In experiments on FeAl2O4 (spinel, Fd-3m), the density is 4.26 g/cm³ (calculated from cell). When iron(II) aluminate (space group I4$_1$/amd) is calculated with r²SCAN+U+rVV10, the theoretical density is 4.29 g/cm^3 and the energy relative to the most stable decomposition products is -6 meV/atom. When MnFe$_4$B$_2$P (space group I4/mcm) is calculated with DFT-r2SCAN, the enthalpy of formation is -0.32 eV atom⁻¹. When Ba$_5$CAs$_2$ (space group P1) is calculated with DFT-r2SCAN, the largest atomic magnetic moment is 0.11 μB, the magnetization is 0.00 T and the absolute value of the spin polarization at E$_F$ is 0.00 %. We ran DFT-r2SCAN on Yb$_3$Zn$_3$Bi$_4$ (space group I$\bar{4}$3d) and found that its volume is 25.8 Å³ per atom.